Formula  Space group  System  Theory  Remark  Result
Cs2AuRhF6  Fm-3m, #225  -  DD-r2SCANH  -  computed smallest direct gap 3.955 eV; median energy of the optical transitions 11.68 eV
CrWN2  Pmm2, #25  -  PBEsol  -  volume 9.0 Å³ per atom
UCo2Ge2  I4/mmm, #139  biaxial ε∥ = +0.8%, (001) plane  PBEsol  -  strain normal to the (001) plane -0.994 %
LiCuVF6  P312, #149  -  HSE06  doubtful  largest spin moment on one atom 1.713 μB
Sc4CSb2  I4/mmm, #139  -  PBEsol  -  volume 20.3 Å³ per atom
Au4Ag4Ge  I4/mmm, #139  -  HSE12s  -  density of states within about 0.2 eV of the Fermi level 0.243 states/eV per atom
LaCuGe  P-6m2  -0.75% biaxial strain in the (0001) plane  PBEsol  -  lowest optical phonon at the zone centre (negative if imaginary) 101.6 cm⁻¹
MnIr4CuCd2  P4/mmm, #123  -  GAM  doubtful  net magnetic moment 0.19 μB per atom